TaPd2 in Immm, biaxially strained by -1.5% in the (100) plane; SevenNet-l3i5 (machine-learned potential); strain energy Es 4.243 meV atom⁻¹; mean in-plane stress σ∥ (positive = tensile) -2.774 GPa
ordered AuIn0.5Al0.5SSe in C2, (010) in-plane biaxial strain of -3%, no out-of-plane cell relaxation; SevenNet-l3i5 (machine-learned potential); strain energy Es 12.62 meV atom⁻¹; mean in-plane stress σ∥ (positive = tensile) -2.810 GPa
ordered ZnSiP0.5As1.5 in C2, biaxially strained by +3% in the (001) plane; r²SCAN; strain energy Es 17.84 meV atom⁻¹; mean in-plane stress σ∥ (positive = tensile) 4.414 GPa
Hf2ZrS2Se4 in C2/m, -1% biaxial strain in the (001) plane; r2SCAN+D3(BJ); strain energy Es 1.229 meV atom⁻¹; mean in-plane stress σ∥ (positive = tensile) -0.820 GPa